Computed values

## rhombohedral perovskite lanthanum cobalt oxide
r2SCAN+U results
current spin polarization along the optimal direction: 0.0 %
maximum altermagnetic spin splitting: 0.00 eV
mean altermagnetic spin-splitting energy ⟨ΔE⟩: 0.000 eV
E(lowest non-altermagnetic order) − E(lowest altermagnetic order): -47.7 meV per magnetic atom

## AgBr$_{2}$FeO (P2$_{1}$/c)
a learned potential, harmonic, on a structure that the potential relaxed and DFT didn't results
lowest Γ-point optical phonon frequency from a machine-learned potential (negative if imaginary): 17 cm-1
highest zone-centre mode wavenumber from an ML force field neglecting LO/TO splitting: 807 cm-1
phonon ω$_{min}$ over cell-doubling q (ML potential, < 0 if imaginary): 10 cm-1
MLIP minimum phonon frequency ω$_{min}$ (negative if imaginary, otherwise 0): 0 cm-1
upper limit of the phonon spectrum predicted by an ML potential: 807 cm-1
⟨ω$_{ph}$⟩ (ML potential): 188 cm-1

## AgC$_{4}$LiMg (C2)
r2SCAN results
formation energy per atom: 0.38 eV/atom

## CuGe$_{2}$IrNd (P4/nmm)
PBE results
density: 9.74 g/cm^3
formation energy ΔE$_{cp}$ relative to the most competing phases: 17 meV per atom
total density of states (TDOS) at E$_{F}$: 0.47 per eV per atom

## weberite (AlF$_{7}$MgNa$_{2}$)
HSE06 results
calculated E$_{gap}$: 9.19 eV

## Heusler Fe$_{2}$GeTi
r2SCAN results
compression modulus: 233 GPa

## Sr12Pd7 (P-6)
r2SCAN results
magnetic moment: 0.00 μB per atom

## Th4Ni3Rh (P21/m)
r2SCAN results
density: 11.48 g/cm^3
formation energy ΔE$_{cp}$ relative to the most competing phases: 16 meV per atom
energy of cohesion: 5.92 eV/atom
total density of states (TDOS) at E$_{F}$: 0.82 per eV per atom

## LiBH$_{4}$ (lithium tetrahydroborate) (Cmc2$_{1}$)
PBE results
magnetic moment: 0.00 μB per atom

## Ba$_{2}$Ge$_{9}$Zn$_{3}$ (Ia$\bar{3}$d)
a learned potential, on a structure that the potential relaxed and DFT didn't results
mean atomic volume of the structure optimised with a machine-learned potential and not with DFT: 24.27 Å3/atom
formation energy from a machine-learning potential on its own relaxed structure without DFT relaxation: -0.143 eV/atom
ΔE$_{MLIP}$ vs. competing phases (MLIP-relaxed, not DFT-relaxed): 158 meV per atom

## LiO$_{4}$VY (Pnma)
r2SCAN+U results
formation energy per atom: -2.97 eV/atom

## PrRh2B2 (Fddd)
PBE results
formation energy per atom: -0.65 eV/atom